DFT results

1. orthorhombic VTiSi4 (F222), +3% isotropic strain within the (001) plane: MACE-MPA-0 (machine-learned potential) volume 13.9 Å³ per atom
2. FeCo2Ni2Pt (Amm2), Amm2 order with 57% unlike pairs: EAM (force field) volume 11.5 Å³ per atom
3. Cu7Cd (Fm-3m), at 20 GPa: PBEsol volume 11.2 Å³ per atom
4. orthorhombic IrRh3Al12 (Imm2): PBEsol volume 15.2 Å³ per atom
5. tetragonal Ti3Mo2Al (P4/mmm): HSE06 volume 15.9 Å³ per atom
6. AlYCu2 (Fm-3m): PBEsol volume 16.2 Å³ per atom
7. rhombohedral ZnAs2Te (R3m): LDA volume 24.6 Å³ per atom
8. Cu2ZnSnSSe3 (P1): PBEsol volume 21.8 Å³ per atom
9. monoclinic HfWO5 (Pm): r²SCAN volume 12.8 Å³ per atom
10. hexagonal Mg4IrPdIn2 (P-6m2): LDA volume 18.7 Å³ per atom
11. NpAlGa (P6/mmm), P6/mmm order with 20% unlike pairs: PBEsol volume 18.0 Å³ per atom
12. orthorhombic Hf3NbCN2 (Imm2), uniaxial [001] strain of -1%: PET-OMAD-S (machine-learned potential) volume 12.8 Å³ per atom